crystal	space group	system	method	result
PtCoGe	-	film, in (010) orientation,, ca. 9 Å thick, in the ordered crystal's own setting, outermost Co sites occupied by Ir	optB88-vdW	vacuum work function 5.28 eV
MgCuVO4	Cmcm	Cl substituting for O (4-fold site), 1 in 16	GW (G0W0 from r2SCAN)	calculated largest energy gap near the Fermi level 2.141 eV; calculated E_LUMO − E_HOMO 2.141 eV
hexagonal ordered Ta0.25Nb0.75Zn3	P-6m2, no. 187	-	HSE06 hybrid DFT	density of electronic states g(E) within roughly 0.4 eV on either side of the Fermi level 0.480 states/eV per atom
MgLa3Al2	P4/mmm	-	r2SCAN meta-GGA	volume per atom 29.0 Å3/atom
B2 Mo0.5W0.5	-	-	DFT-LDA	volume per atom 15.2 Å3/atom
monoclinic W3ReSe7Te	Pm, no. 6	-	optB86b-vdW	density of electronic states g(E) within roughly 0.4 eV on either side of the Fermi level 0.225 states/eV per atom
cubic LiBa2RuO6	Fm-3m, no. 225	-	SevenNet-0 (machine-learned potential)	frequency of the lowest Γ-point optical mode (negative values denote imaginary frequencies) 107.6 cm⁻¹
monoclinic Sc4SiAsS2	P2/m, no. 10	-	HSEsol	density of electronic states g(E) within roughly 0.4 eV on either side of the Fermi level 0.220 states/eV per atom